* hexagonal Sc$_2$TaNbN$_4$ [P$\bar{6}$m2]: GGA-PBE E$_{form}$ -1.7 eV atom⁻¹
* bixbyite La$_2$O$_3$: SCAN (remark: doubtful: it includes the strain energy of another functional's geometry) E$_{form}$ -3.8 eV atom⁻¹ [experimental value: La2O3 (P-3m1): formation enthalpy = -1797 kJ/mol]
* monoclinic ScAlO$_3$ [C2/m]: DFT-LDA (remark: doubtful: it includes the strain energy of another functional's geometry) E$_{form}$ -3.6 eV atom⁻¹
* 2H-MoTe2 [P63/mmc], sheet, 1 layer: rev-vdW-DF2 E$_{form}$ -0.2 eV atom⁻¹